Computed values

Sc incorporated on the Hf sublattice paired with Al incorporated on the Hf sublattice in ferroelectric orthorhombic hafnium dioxide (charge -1, spin 1/2, about C1 symmetry, nucleus: O with 1 Al at 1.91 Å, 1 Hf at 2.29 Å and 1 Sc at 2.57 Å, with the most spin) was studied in HSE06 (remark: this charge is never the stable one; the electron may be partly the host's own), where its principal component of A(¹⁷O) with the smallest absolute value equals 68.3 MHz, its intermediate-magnitude principal value of the ¹⁷O hyperfine tensor equals 68.5 MHz, its largest-magnitude principal value of the ¹⁷O hyperfine tensor equals -283 MHz and its A_iso^core(¹⁷O) equals 100 MHz.